Computed values

Within ωB97X-D3(BJ), the product complex of the gas-phase ligand exchange BBr3 + Al(CH3)3 → BBr2CH3 + Al(CH3)2Br (singlet) is found to have a boron–bromine distance for the bond that the reaction cleaves of 2.13 Å, a Mayer bond index of the B-Br bond that the reaction cleaves of 0.77, an aluminum–carbon distance for the bond that the reaction cleaves of 3.95 Å, a Mayer bond index of the Al-C bond that the reaction cleaves of 0.00, a B–C distance (bond formed in the reaction) of 1.57 Å and a bond order (Mayer) of the B–C bond formed on going from reactants to products of 1.30.
Within RPBE + transition-state theory with r²SCAN vibrations, the Cu vacancy on Al-terminated θ-CuAl2(001) (bulk-truncated surface, most stable termination) (remark: the same calculation in r2SCAN missed its lab check on pure metals' adatoms; its lowest form is Al vacancy plus Al on Cu's site) is found to have a log10[D_defect (cm²/s)] at T = 300 °C of -7.1, a log10(δD_s / cm³ s⁻¹) at 100 °C, stoichiometric crystal of -26.4, a log10(δD_s / cm³ s⁻¹) at 300 °C, stoichiometric crystal of -20.1 and a log10(δD_s / cm³ s⁻¹) at 400 °C, stoichiometric crystal of -18.3.
Within r²SCAN with HSE06 band edges, an As-on-Mg substitution in normal spinel MgAl2O4 (remark: an unsure finite-size correction) is found to have a zero-phonon line energy E_ZPL for capture of an electron by the defect with charge +3 of 4.23 eV, a lattice reorganization energy λ (e⁻ capture, initial q = +3) of 2.13 eV, an average phonon energy for electron capture in charge state +3 of 89 meV, a lower bound on the Huang–Rhys factor S for electron capture in charge state +3 of 24.0, a configuration-coordinate crossing-point barrier for electron capture by the +3 charge state of 0.52 eV and a photoluminescence linewidth at 300 K for recombination of a conduction-band electron with the defect in charge state +3 of 1.06 eV.
Within optB88-vdW//rev-vdW-DF2, PO adsorbed on C54-TiSi2(111) with Si termination (remark: the same calculation in rev-vdW-DF2 missed its lab check) is found to have a ΔE_f (vs. H2O(g), PH3(g), H2(g)) of -1.02 eV.
Within r²SCAN, polar orthorhombic ZrO2 (space group 29) with cation-site Ba at 6.25% and compensating O vacancies on 3.12% of the O sublattice ((001)-oriented film, ε = +2% (biaxial), one Zr30Ba2O62 special quasirandom structure, monodomain, x1 along the long cell axis, x3 along P referenced to fluorite) (remark: not checked against measurements) is found to have an effective piezoelectric coefficient d33,f of a clamped film along the film normal of -11.73 pm/V.
Within r²SCAN+rVV10, an unsupported 6-cation-layer (001) slab cleaved from ferroelectric o-Hf0.5Zr0.5O2 (Pca21) (P ∥ c, alternating Hf/Zr planes, 1 × (OH⁻ on the P+ face, H⁺ on the P− face) adsorbed per 26 Å²) (remark: not checked against measurements) is found to have a fraction of the bulk polar displacement present at the slab centre, along the bulk polar direction of 109 %, a magnitude of the in-plane cation off-centering relative to the anions at the slab center of 0.006 Å and a polar displacement Δz (cation minus anion) in the central layers of the slab, toward the positive surface of 0.316 Å.
An Au-on-Si substitution in 4H-SiC (4H structure, hexagonal Si lattice site, charge-neutral, spin moment 3 μ_B per defect, 1×10²⁰ defects per cm³) was studied in HSE06 (partly with r²SCAN force constants) + T-matrix and Boltzmann transport (remark: the same calculation in r2SCAN missed its lab check; leaves out scattering by the defect's spin or reorientation; from a small supercell, whose images affect the defect strongly), where its average mass-only phonon-defect scattering rate at 2 THz equals 4.3 ns⁻¹, its average mass-only phonon-defect scattering rate at 3 THz equals 56 ns⁻¹, its average mass-only phonon-defect scattering rate at 4 THz equals 770 ns⁻¹, its average mass-only phonon-defect scattering rate at 6 THz equals 130 ns⁻¹, its average mass-only phonon-defect scattering rate at 8 THz equals 63 ns⁻¹ and its average mass-only phonon-defect scattering rate at 12 THz equals 69 ns⁻¹.
A C atom (bonded to H and 2 C) of intact adsorbed hexafluoroacetylacetone (enol) on Mo(110)-(2×1) with 0.5 ML of O in threefold hollow sites (adsorbate coverage of 0.89 per nm²) was studied in PBEsol ΔSCF on r²SCAN+rVV10 geometries (remark: not checked against measurements; at best metastable, as a reacted form is lower), where its core-level C 1s binding-energy shift (relative to C bonded to H and 2 C in gaseous Hhfac, after adding the adsorbate-free surface's work function) equals -2.36 eV.
Within rev-vdW-DF2, As in place of one Ir atom in the top plane of the Ir(111) surface (As relaxes off the site) is found to have a signed vertical distance of As above the clean slab's top atoms of 0.89 Å, a shift of As from its lattice site of 1.02 Å, a r(As–nearest Ir) of 2.50 Å, a net charge on arsenic (Bader partitioning) of 0.26 e and a maximum atomic displacement d_max in the host of 0.07 Å.
The reaction WCl5 → WCl4* + Cl* on amorphous HfO2 with 6.7 OH per nm² (1.19 nm² cell, gas at 10 Pa) was studied in transition-state theory on r²SCAN+rVV10 (remark: this method missed its lab check on sticking probabilities; a higher saddle may lie on the way; includes a rearrangement of the surface; one patch of a glass that a learned potential made; other bonds change too), where its Arrhenius E_a of the reaction from the adsorbed state at 250 °C equals 0.38 eV, its log₁₀ of the Arrhenius prefactor for the surface reaction starting from the adsorbed state, in s⁻¹, at 250 °C equals 11.9, its lg(k/s⁻¹) for the reaction starting from the adsorbed state, 250 °C equals 8.2 and its log₁₀ of the forward reaction rate per surface site (s⁻¹) at 250 °C, back reaction ignored equals 4.1.
one Pb atom on free-standing monolayer h-BN with a 21.8° tilt boundary of pentagons and heptagons, with B-B bonds (where it lands from above) was studied in r²SCAN+rVV10 (remark: this method missed its lab check), where its h above the central plane of the sheet equals 2.64 Å.
gaseous SiH3(StBu)⁺ (doublet, cation of: (tert-butanethiolato)silane) was studied in ωB97X-D3(BJ), where its Si Hirshfeld charge equals 0.41 e, its Hirshfeld charge per terminal H on the central Si atom equals -0.02 e, its Hirshfeld charge on the tert-butanethiolato ligand equals 0.66 e, its Hirshfeld spin on Si equals 0.04, its Hirshfeld spin on each terminal H bound directly to the central Si equals 0 and its Hirshfeld spin population on the tert-butanethiolato ligand equals 0.92.